First-principles data

* cubic Y-Rh-Pd compound Y₂RhPd in Fm3̄m, cubic: r2SCAN interband ε2 (0.5 eV) 24, interband ε2 (0.75 eV) 33, interband ε2 (1 eV) 27, interband ε2 (1.25 eV) 17, interband ε2 (1.5 eV) 13, interband ε2 (2 eV) 9.5
* orthorhombic lanthanum silicide LaSi₃ in Cmcm, orthorhombic: r2SCAN resistivity times mean free path along worst axis 76.0 ×10⁻¹⁶ Ω m²
* LaAu2ZnAl2 in P-3m1: r2SCAN states at the Fermi level per eV per atom of its element (La 5d) 1.34, states at the Fermi level per eV per atom of its element (La 4f) 0.078, states at the Fermi level per eV per atom of its element (Au 5d) 0.11, states at the Fermi level per eV per atom of its element (Zn 3d) 0.011, states at the Fermi level per eV per atom of its element (Al 3p) 0.45
* LiCa2Ge3 in Pnnm: r2SCAN bulk modulus 48 GPa
* MgSc5Se8 in F-43m: r2SCAN+rVV10 mean Bader basin volume (Mg) 6.9 Å³, mean Bader basin volume (Sc) 11.4 Å³, mean Bader basin volume (Se) 35.5 Å³
* monoclinic C₁₆H₁₂O₃ in P2₁, monoclinic: r2SCAN+rVV10 hole mass (along a) 4.9 m_e, hole mass (along b) 6.0 m_e, hole mass (normal to the ab plane) 44 m_e
* monoclinic cesium technetium bromide CsTcBr₆ in C2/m, monoclinic: r2SCAN+rVV10 mean Bader charge (Cs) 0.86 e, mean Bader charge (Tc) 1.44 e, mean Bader charge (Br) -0.38 e
* tetragonal manganese nickel palladium nitride Mn₆NiPdN₂ in P4/mmm, tetragonal: r2SCAN mean Bader basin volume (Mn) 11.0 Å³, mean Bader basin volume (Ni) 16.1 Å³, mean Bader basin volume (Pd) 20.5 Å³, mean Bader basin volume (N) 9.4 Å³
* monoclinic Fe-Ni-Ir compound Fe₃Ni₄Ir in C2/m, monoclinic: r2SCAN+SOC magnetic anisotropy constant 4.50 MJ/m³, magnetic anisotropy energy 0.37 meV per magnetic atom, magnetic anisotropy field 7.2 T, magnetic hardness parameter 1.52, bound on the energy product 489 kJ/m³, spin magnetisation 1.57 T
* tetragonal WOBr₄ in I4, tetragonal: HSE06 calculated least direct gap 1.81 eV, calculated band gap with spin-orbit coupling 1.57 eV, calculated least direct gap with spin-orbit coupling 1.57 eV
* tetragonal calcium europium bismuth oxide Ca₂Eu₂Bi₂O in I4/mmm, tetragonal: r2SCAN+rVV10 energy of formation -1.68 eV per atom
* monoclinic V₂(SO₄)₃ in C2/c, monoclinic: r2SCAN+U volume 11.8 Å³ per atom